First-principles data

initially bare Nb(110), after adsorbing 1.1 Br per nm², 0.92 nm² cell; r2SCAN+rVV10 (remark: from a provisional projection); mean ICOHP per Br-Nb bond, added Br with 4 Nb neighbors -1.66 eV; mean bromine–niobium bond order (ICOBI) for added bromine bound to 4 Nb 0.26